formula  system  method  remark  result
NO_ads on molybdenum (111)  -  detailed balance with unit sticking on optB88-vdW//rev-vdW-DF2  the same calculation in rev-vdW-DF2 missed its lab check on binding energies  lg(k_des/s⁻¹) at T = 200 °C -19.7; lg(k_des/s⁻¹) at T = 300 °C -13.3; lg(k_des/s⁻¹) at T = 400 °C -8.9
freestanding Hf0.5Zr0.5O2 membrane with (101) faces and 12 cation layers, derived from the polar oIII polymorph (Pca2_1)  polar axis along c, alternating Hf and Zr planes, 3 H2O adsorbed on each surface and 1 H⁺ transferred from the positive to the negative surface per 37 Å² cell  r2SCAN+rVV10  not checked against measurements  average bond length of 3-fold coordinated O at the negative polar surface 2.12 Å; average Bader charge of O bonded to 3 cations at the negative polar face -1.32 e; mean metal–OH distance for OH bonded to 1 metal atom at the negative polar face 2.11 Å; ⟨q_Bader⟩ for OH coordinated by 1 cation on the negative polar face -0.70 e; average M–OH distance for OH bridging 2 metal centers on the P− side 2.19 Å; avg. Bader partial charge of OH (bound to 2 cations, negative polar surface) -0.70 e
gas-phase dissociative ionization e⁻ + Ti(OiPr)3 → Ti(OiPr)2 + OiPr⁺ (rearranged) + 2 e⁻  -  PBE0-D3(BJ)//ωB97X-D3(BJ)  not checked against measurements  thermochemical threshold Eth(0 K) 10.21 eV
fluorinated β-Ga2O3(010) with 11.6×10¹⁴ F/cm²  reaction Ga* + F* + Hacnac(g) → Ga(acnac)* + HF(g) (acnac = 4-iminopent-2-en-2-olate) at a top Ga atom (originally bonded to 3 F and 2 O), periodic surface cell, 1.37 nm² in area  rev-vdW-DF2//r2SCAN+rVV10  not checked against measurements; the surface is metastable, as it has a lower form  reaction energy ΔE for taking up the ligand -1.16 eV